{"formula": "Fe3GaN", "sg": "Cmcm", "xc": "DFT (PBEsol)", "volume [Å³ per atom]": 10}
{"formula": "C6H10Cl4N4Sn", "sg": "P-1", "xc": "r2SCAN+D3(BJ)-ATM", "volume [Å³ per atom]": 14}
{"formula": "MgPb3S2SeTe", "sg": "I4mm", "case": "-0.8% uniaxial strain along [110]", "xc": "DFT (PBEsol)", "volume [Å³ per atom]": 27}
{"formula": "Ba2MgBi2", "sg": "Cmc2_1", "xc": "DFT (r2SCAN)", "volume [Å³ per atom]": 40}
{"formula": "MgLaNi2Bi2", "sg": "P-3m1", "xc": "hybrid DFT (HSE06)", "volume [Å³ per atom]": 21}
{"formula": "ordered Sn0.375Ge0.375Si0.25", "sg": "R3m", "xc": "DFT (r2SCAN)", "volume [Å³ per atom]": 26}
{"formula": "La2AsN", "sg": "Fd-3m", "xc": "DFT (r2SCAN)", "volume [Å³ per atom]": 24}
{"formula": "RbMg4Sb3", "sg": "P4/mmm", "case": "-1% uniaxial strain along [001]", "xc": "SevenNet-0 (machine-learned potential)", "volume [Å³ per atom]": 32}
{"formula": "Ca2CdZnO2S2", "sg": "P3m1", "xc": "LDA+U", "volume [Å³ per atom]": 17}
{"formula": "Hf5Au", "sg": "C2/m", "xc": "DFT (PBEsol)", "volume [Å³ per atom]": 21}
{"formula": "IrSeBr", "sg": "Pmmn", "case": "at 2 GPa", "xc": "r2SCAN+D3(BJ)", "volume [Å³ per atom]": 22}
{"formula": "ordered RhAl1.5In1.5", "sg": "Pmc2_1", "xc": "PET-OMat-S (machine-learned potential)", "volume [Å³ per atom]": 19}